ordered Hg<sub>0.2</sub>Zn<sub>0.8</sub>S(11-20) (No. 160), film 3.8 angstroms in thickness
functional: PBEsol
E<sub>vac</sub> − E<sub>VBM</sub>: 6.0 eV

B<sub>2</sub>Te<sub>5</sub>(100) (No. 87), film 12.0 angstroms in thickness
functional: PET-OMAD-S (machine-learned potential)
surface energy per unit area: 0.2 J m-2

Si3C (R3m), (11-20) surface, 9.9 Å film
functional: MEAM (force field)
surface energy per unit area: 1.8 J m-2

In2SeS (P63mc), sheet, 2 layers
functional: PBE+D3(BJ)
cleavage energy: 0.3 J m-2

O<sub>2</sub>Si (No. 1), Ag<sub>Si</sub> defect (site 2 of 4), sublattice concentration 1/8
functional: PBE
average bond length at the dopant site (4 nearest neighbors): 1.979 angstrom
lattice volume change on a per-atom basis: -2.061 %

HfO<sub>4</sub>V, film with its surfaces parallel to the (010) planes, approximately 13 Å in thickness, {110}-oriented with respect to the parent tetragonal axes
functional: r2SCAN
net spin moment: 0.2 Bohr magnetons per atom

NaLiTa2O6 (R3)
functional: PBE
volume: 12 Å3/atom

ε-NTa (No. 189)
functional: PBE
unit cell dimension a: 5.231 angstrom
lattice constant c: 2.924 angstrom
crystallographic density D<sub>x</sub>: 14.02 g/cm^3
mean nearest-neighbour distance: 2.094 angstrom
shortest interatomic contact: 2.053 angstrom
measured: a = 5.191, c = 2.906 Å (ε, hexagonal), density = 13800 kg/m³, or 13.8 g/cm³ (ε, hexagonal)

MoSiC2 (P-4m2), Ga substituting for Mo, 1 in 8
functional: LDA
density of states within about 0.4 eV of the Fermi energy: 0.583 states/eV per atom

alpha-CuInSe<sub>2</sub>(110), film 8.3 angstroms in thickness
functional: PBE
CBM depth below vacuum: 4.4 eV
measured: CuInSe2 (I-42d): electron affinity = 4.58 eV

1T-Li<sub>2</sub>MnO<sub>2</sub>(0001), film 10.5 angstroms in thickness
functional: PW91
CBM depth below vacuum: 0.7 eV

ordered Sn<sub>0.5</sub>Si<sub>0.5</sub>O<sub>2</sub>(010) (No. 65), film 6.5 angstroms in thickness
functional: r2SCAN
E<sub>vac</sub> − E<sub>VBM</sub>: 7.9 eV

SSe<sub>4</sub>TeZn<sub>6</sub> (No. 156), F<sub>i</sub><sup>0</sup> defect, 36 atoms per supercell
functional: PBE+D3(BJ)
remark: doubtful: the moment doesn't fit the electron count, so bands are partly filled on this k-mesh
net spin magnetic moment per cell: 0.556 Bohr magnetons
highest spin magnetic moment among all atomic sites: 0.139 Bohr magnetons

AlAs<sub>2</sub>Ga<sub>5</sub>N<sub>4</sub> (No. 156), C<sub>N</sub> defect (site 2 of 4), sublattice concentration 1/12
functional: r2SCAN
unit cell dimension a: 3.416 angstrom
lattice constant c: 17.36 angstrom
average bond length at the dopant site (4 nearest neighbors): 2.006 angstrom
lattice volume change on a per-atom basis: -0.355 %

rock-salt NZr, C<sub>N</sub> defect, sublattice concentration 1/16
functional: PBEsol
remark: doubtful
substitution energy E<sub>sub</sub>: 1.7 eV

NbP(110) (No. 109), film 5.9 angstroms in thickness
functional: PBE
surface energy per unit area: 2.2 J m-2

NbS2Br2 (P-1), sheet, 2 layers
functional: HSE06@PBE
E<sub>vac</sub> − E<sub>VBM</sub>: 5.9 eV

AsCo<sub>4</sub>Sb<sub>3</sub>Ti<sub>4</sub> (No. 215)
functional: PBEsol
incompressibility: 161 GPa

NiPd (No. 12)
functional: PBEsol
density of states within about 0.2 eV of the Fermi energy: 1.520 states/eV per atom
mean Fermi velocity ⟨v<sub>F</sub>⟩: 2.395 10⁵ m/s
spin polarisation in the vicinity of the Fermi level: -76.65 %
highest spin magnetic moment among all atomic sites: 0.815 Bohr magnetons

Ge<sub>2</sub>P<sub>2</sub>Te (No. 164), isolated sheet, 1-layer slab
functional: PBE+D3(BJ)
mean nearest-neighbour distance: 2.427 angstrom
separation of the outermost nuclei along the surface normal: 7.710 angstrom
unit cell dimension a: 3.604 angstrom

Rh (Fm-3m), neutral N interstitial, 27-atom cell, from the pure elements
functional: PBE
remark: doubtful: it includes the strain energy of another functional's geometry
formation enthalpy: 2.4 eV

GeHfO<sub>8</sub>SiSn (No. 119)
functional: MACE-MPA-0 (machine-learned potential)
incompressibility: 198 GPa

CoFe<sub>2</sub>Ni (No. 139)
functional: MEAM (force field)
remark: doubtful: it relaxed to a cell whose proportions differ from the given one's by over 8%
second-order elastic constant C<sub>44</sub>: 98.54 GPa
ν<sub>H</sub>: 0.376
longitudinal wave velocity of the polycrystalline aggregate: 5.725 km s⁻¹
polycrystalline transverse sound velocity: 2.556 km s⁻¹
elastic Debye temperature θ<sub>D</sub>: 380.0 K

Ba<sub>2</sub>Cl<sub>2</sub>PRb (No. 187)
functional: PBEsol
second-order elastic constant C<sub>33</sub>: 48.18 GPa
second-order elastic constant C<sub>44</sub>: 10.70 GPa

Cd3Zn2S2Se3 (Cm), (010) surface, 4.2 Å film
functional: PBE
E<sub>vac</sub> − E<sub>VBM</sub>: 5.9 eV

C<sub>3</sub>GeSi<sub>4</sub> (No. 115), V<sub>Si</sub><sup>0</sup> defect (next to 4 C), 32 atoms per supercell
functional: r2SCAN
density of states within about 0.4 eV of the Fermi energy: 0.157 states/eV per atom

ordered Hf<sub>0.75</sub>Zr<sub>0.25</sub>S<sub>2</sub> (No. 164), isolated sheet, 1-layer slab
functional: PET-OMAD-S (machine-learned potential)
remark: doubtful: it includes the strain energy of another functional's geometry
formation energy: -1.6 eV per atom

CaMnSi (No. 129)
functional: LDA
net spin moment: 0.5 Bohr magnetons per atom

NTaV (No. 129)
functional: PBEsol
density of states within about 0.2 eV of the Fermi energy: 0.414 states/eV per atom

CNTiW(11-20) (No. 156), film 8.6 angstroms in thickness
functional: LDA
E<sub>vac</sub> − E<sub>F</sub>: 4.5 eV

TaWN2 (P3m1), (11-20) surface, 7.6 Å film
functional: PBEsol
density of states within about 0.2 eV of the Fermi energy: 0.446 states/eV per atom

GaIn<sub>3</sub>S<sub>2</sub>Se<sub>2</sub> (No. 156), Al<sub>Ga</sub> defect, 1-in-4 doping, with -3% equibiaxial strain parallel to (0001)
functional: PBEsol+D3(BJ)
calculated ε(lowest unoccupied) − ε(highest occupied): 1.197 eV